Calculated properties

r²SCAN+rVV10 predicts that NbRhTe2 [P2_1/c] has a plasma frequency of 0.83 eV, a rms Fermi velocity of 1.50 ×10⁵ m/s, a resistivity times mean free path of 121 ×10⁻¹⁶ Ω m², a lowest plasma frequency of 0.75 eV, a highest plasma frequency of 0.94 eV and a resistivity times mean free path along best axis of 100 ×10⁻¹⁶ Ω m².
r2SCAN predicts that MoNiV [P4/nmm] has a plasma frequency of 4.45 eV, a rms Fermi velocity of 3.84 ×10⁵ m/s, a resistivity times mean free path of 10.4 ×10⁻¹⁶ Ω m², a lowest plasma frequency of 4.26 eV, a highest plasma frequency of 4.55 eV and a resistivity times mean free path along best axis of 9.59 ×10⁻¹⁶ Ω m².
r2SCAN gives HfMo5V4 [P4/mmm] a plasma frequency of 6.24 eV, a rms Fermi velocity of 5.11 ×10⁵ m/s, a resistivity times mean free path of 7.09 ×10⁻¹⁶ Ω m², a lowest plasma frequency of 4.70 eV, a highest plasma frequency of 6.88 eV and a resistivity times mean free path along best axis of 5.82 ×10⁻¹⁶ Ω m².
r2SCAN predicts that Al5Ga7 [C2/m] has a plasma frequency of 10.18 eV, a rms Fermi velocity of 13.3 ×10⁵ m/s, a resistivity times mean free path of 6.69 ×10⁻¹⁶ Ω m², a lowest plasma frequency of 9.88 eV, a highest plasma frequency of 10.70 eV and a resistivity times mean free path along best axis of 6.17 ×10⁻¹⁶ Ω m².